Calculations on the CdHgTe2(11-20) surface in P3m1 (4.7 Å film) with PBE yield a mean distance to the nearest neighbour of 2.771 Å, a distance between the film's outermost nuclei of 2.816 Å and a shortest distance between two atoms of 2.771 Å. With PBEsol, we obtain for the ScTaFe2(110) surface in Fm-3m (8.6 Å film) (remark: doubtful) a mean distance to the nearest neighbour of 2.497 Å, a distance between the film's outermost nuclei of 6.999 Å and a shortest distance between two atoms of 2.443 Å. Calculations on a two-dimensional crystal of Bi2SbGaTe6 in Cm (1 layer) with rev-vdW-DF2 yield a mean distance to the nearest neighbour of 2.928 Å, a height between the outermost atoms of 7.662 Å, a lattice constant a of 4.242 Å and a lattice constant b of 7.431 Å. With r2SCAN, we obtain for the zinc-blende CdSe(110) surface in F-43m (8.8 Å film) a mean distance to the nearest neighbour of 2.601 Å, a distance between the film's outermost nuclei of 6.911 Å and a shortest distance between two atoms of 2.592 Å. Calculations on a two-dimensional crystal of BiSbSeTe2 in R3m (1 layer) with PBE+D3(BJ) yield a mean distance to the nearest neighbour of 3.010 Å, a height between the outermost atoms of 7.180 Å and a lattice constant a of 4.217 Å. With r²SCAN+D3(BJ), we obtain for a two-dimensional crystal of Zr2SSe3 in Cm (1 layer) a mean distance to the nearest neighbour of 2.626 Å, a height between the outermost atoms of 3.172 Å, a lattice constant a of 3.769 Å and a lattice constant b of 6.514 Å. With PBE, we obtain for the Ni2Al5(11-20) surface in R-3m (7.1 Å film) a mean distance to the nearest neighbour of 2.462 Å, a distance between the film's outermost nuclei of 5.770 Å and a shortest distance between two atoms of 2.341 Å. With PBEsol, we obtain for the Hf2PtNiGe2(11-20) surface in R3m (4.2 Å film) a mean distance to the nearest neighbour of 2.455 Å, a distance between the film's outermost nuclei of 2.327 Å and a shortest distance between two atoms of 2.350 Å. Calculations on the Mg3P2(0001) surface in P-3m1 (13.0 Å film) with PBEsol yield a mean distance to the nearest neighbour of 2.560 Å, a distance between the film's outermost nuclei of 10.88 Å and a shortest distance between two atoms of 2.473 Å. Calculations on the Co2Cu(10-10) surface in P-3m1 (8.5 Å film) with PBEsol yield a mean distance to the nearest neighbour of 2.386 Å, a distance between the film's outermost nuclei of 7.512 Å and a shortest distance between two atoms of 2.329 Å. Calculations on the Ti2AlC MAX phase(11-20) surface (7.6 Å film) with PBEsol yield a mean distance to the nearest neighbour of 2.208 Å, a distance between the film's outermost nuclei of 5.967 Å and a shortest distance between two atoms of 1.994 Å. With r2SCAN, we obtain for the GeCSi6(010) surface in Cm (5.5 Å film) a mean distance to the nearest neighbour of 2.098 Å, a distance between the film's outermost nuclei of 4.531 Å and a shortest distance between two atoms of 1.781 Å. With PBE, we obtain for the Ni2GeSi(010) surface in Pmn21 (10.7 Å film) a mean distance to the nearest neighbour of 2.332 Å, a distance between the film's outermost nuclei of 9.891 Å and a shortest distance between two atoms of 2.269 Å. Calculations on the Pb2CdS2Se(10-10) surface in P-3m1 (3.6 Å film) with PBEsol yield a mean distance to the nearest neighbour of 2.590 Å, a distance between the film's outermost nuclei of 2.623 Å and a shortest distance between two atoms of 2.521 Å. With PBE, we obtain for the Zr3CN2(001) surface in Immm (9.9 Å film) a mean distance to the nearest neighbour of 2.238 Å, a distance between the film's outermost nuclei of 7.992 Å and a shortest distance between two atoms of 2.186 Å. Calculations on the VWCo2Si2(010) surface in Pmc21 (6.8 Å film) with PBEsol yield a mean distance to the nearest neighbour of 2.316 Å, a distance between the film's outermost nuclei of 5.542 Å and a shortest distance between two atoms of 2.212 Å. Calculations on the (001) surface of RuO2 in P42/mnm (4.7 Å film) with PBE yield a mean distance to the nearest neighbour of 1.878 Å, a distance between the film's outermost nuclei of 2.981 Å and a shortest distance between two atoms of 1.855 Å. With PBE+D3(BJ), we obtain for a sheet of CoSO in P3m1 (3 layers) a mean distance to the nearest neighbour of 2.026 Å, a height between the outermost atoms of 11.29 Å and a mean spacing of the layers of 4.547 Å. Calculations on the (010) surface of ScVSiGe in Pmc21 (15.2 Å film) with PBEsol yield a mean distance to the nearest neighbour of 2.514 Å, a distance between the film's outermost nuclei of 14.49 Å and a shortest distance between two atoms of 2.390 Å. With PBE, we obtain for the (10-10) surface of AlCu in R-3m (4.0 Å film) a mean distance to the nearest neighbour of 2.511 Å, a distance between the film's outermost nuclei of 2.665 Å and a shortest distance between two atoms of 2.496 Å. Calculations on the (110) surface of ZnTe in F-43m (6.6 Å film) with PBE yield a mean distance to the nearest neighbour of 2.628 Å, a distance between the film's outermost nuclei of 4.705 Å and a shortest distance between two atoms of 2.614 Å. With PBE, we obtain for the HfTiO4(010) surface in P21/m (5.5 Å film) a mean distance to the nearest neighbour of 1.869 Å, a distance between the film's outermost nuclei of 4.819 Å and a shortest distance between two atoms of 1.792 Å. With PBEsol, we obtain for the FeAs4(001) surface in C2/c (20.7 Å film) (remark: doubtful) a mean distance to the nearest neighbour of 2.311 Å, a distance between the film's outermost nuclei of 18.68 Å and a shortest distance between two atoms of 2.207 Å. Calculations on the HfZrO4(010) surface in Pmmn (5.4 Å film) with PBEsol yield a mean distance to the nearest neighbour of 2.064 Å, a distance between the film's outermost nuclei of 3.753 Å and a shortest distance between two atoms of 2.024 Å. Calculations on the CoAg(110) surface in P4/nmm (7.7 Å film) with PBEsol yield a mean distance to the nearest neighbour of 2.463 Å, a distance between the film's outermost nuclei of 6.086 Å and a shortest distance between two atoms of 2.248 Å. Calculations on the (110) surface of SrCaSbI in P4/mmm (13.2 Å film) with PBEsol yield a mean distance to the nearest neighbour of 3.165 Å, a distance between the film's outermost nuclei of 10.21 Å and a shortest distance between two atoms of 3.164 Å. Calculations on the Zr2Pt2GeSi(11-20) surface in R3m (8.7 Å film) with PBE yield a mean distance to the nearest neighbour of 2.575 Å, a distance between the film's outermost nuclei of 6.652 Å and a shortest distance between two atoms of 2.459 Å. Calculations on the RbCl(110) surface in Pm-3m (13.7 Å film) with PBEsol yield a mean distance to the nearest neighbour of 3.338 Å, a distance between the film's outermost nuclei of 10.97 Å and a shortest distance between two atoms of 3.318 Å. With PBEsol, we obtain for the (110) surface of PtCdPb in F-43m (4.6 Å film) a mean distance to the nearest neighbour of 2.712 Å, a distance between the film's outermost nuclei of 2.517 Å and a shortest distance between two atoms of 2.691 Å. Calculations on the CeNi2As2(100) surface in I4/mmm (4.0 Å film) with PBEsol yield a mean distance to the nearest neighbour of 2.394 Å, a distance between the film's outermost nuclei of 3.157 Å and a shortest distance between two atoms of 2.292 Å. Calculations on a two-dimensional crystal of SnGeSe2 in Pmc21 (2 layers) with rev-vdW-DF2 yield a mean distance to the nearest neighbour of 2.634 Å, a height between the outermost atoms of 8.454 Å and a mean spacing of the layers of 5.612 Å. With PBE, we obtain for the CaAl2Ge2(11-20) surface in P-3m1 (6.3 Å film) a mean distance to the nearest neighbour of 2.644 Å, a distance between the film's outermost nuclei of 4.711 Å and a shortest distance between two atoms of 2.527 Å.